Computed values

According to r²SCAN+rVV10+SOC, a neutral nitrogen interstitial (N_i) in Ta5V5Si6 [Amm2] (cell size N_atoms = 32) has an electronic density of states near the Fermi level (within about 0.4 eV) of 0.573 states/eV per atom.